First-principles data

| Crystal | Space group | Method | Energy of mixing from AgCdGaTe3 and AgCdGaSe3 in the Cc structure [meV/atom] |
|---|---|---|---|
| AgCdGaTeSe2 | Cc | r²SCAN | 16.18 |